Simulation summary

Task: estimate the EAM (force field) result for NiCu₂Pt (P4/mmm).
Answer: Voigt–Reuss–Hill shear modulus 58.96 GPa, modulus of elasticity (Hill average) 159.5 GPa, c11 229.3 GPa, c12 172.0 GPa, c13 154.8 GPa and c33 208.1 GPa

Task: estimate the PET-OMAD-S (machine-learned potential) result for ordered Ta₀.₇₅Nb₀.₂₅ (Fm-3m).
Answer: Voigt–Reuss–Hill shear modulus 22.97 GPa, modulus of elasticity (Hill average) 65.92 GPa, c11 197.6 GPa, c12 154.2 GPa, c44 23.83 GPa and isotropic Poisson ratio (VRH) 0.435